Computed values

crystal  symmetry  system  functional  remark  result
Co3 Ti1  -  thin (111)-oriented layer, approx. thickness 8 Å, Pt instead of the outermost Co  GGA-PBEsol  -  net moment 0.4 μB/atom
C2 Si1 Ti1  P3m1, no. 156  neutral C antisite on the Si site (site 2 of 2), 32-atom cell, chemical potentials of the pure elements  LDA  doubtful: it includes the strain energy of another functional's geometry  defect formation energy 5.1 eV